First-principles data

| compound | space group | system | theory | remark | ΔE vs. Cmmm order [meV atom⁻¹] |
|---|---|---|---|---|---|
| MnFeCo6 | I4/mmm | - | PET-OMat-S (machine-learned potential) | - | -1.877 |
| Ca2SiTe4 | Imma | Imma configuration, 62% heteroatomic pairs | r²SCAN | doubtful: it includes the strain energy of another functional's geometry | 224.4 |
| Y4AsP2Sb | Imma | Imma configuration, 46% heteroatomic pairs | GGA-PBEsol | - | -23.80 |
| Hf2TiCrN4 | Imma | Imma order with 46% unlike pairs | MACE-MPA-0 (machine-learned potential) | - | 2.967 |
| NiRuAl3 | I4mm | - | HSE12s+SOC | doubtful: it includes the strain energy of another functional's geometry | -68.88 |
| ordered Zr0.75Ti0.25Se2 | Immm | - | N12 | doubtful: it includes the strain energy of another functional's geometry | 1.366 |
| Ba3CaTe2Se2 | Pm | - | AM05 | doubtful: it includes the strain energy of another functional's geometry | -38.35 |
| GaTaO4 | Imm2 | - | r2SCAN+D3(BJ) | doubtful: it includes the strain energy of another functional's geometry | 33.37 |